First-principles data

SSeW (space group P3m1, No. 156) | PBE+D3(BJ) | energy of formation -0.7 eV/atom
GeIrPtSi (space group Pm, No. 6) | AM05 (remark: doubtful: it includes the strain energy of another functional's geometry) | energy of formation -0.6 eV/atom